Simulation summary

- bare Cu(111) versus amorphous SiO2 with 4.1 OH per nm², initial uptake of MoCl5 after the inhibitor (dimethylamino)trimethylsilane (100 Pa; a full layer wherever it stays), precursor at 10 Pa: transition-state theory on r2SCAN+rVV10 (no better than guessing on published processes) (remark: this method missed its lab check on sticking probabilities; first steps on ideal surfaces, not a film's selectivity; one patch of a glass that a learned potential made; the slab has a lower form; this approach missed its lab check on selectivity) log10 of the uptake rate on Cu(111) over that on SiO2 (250 °C) 16.2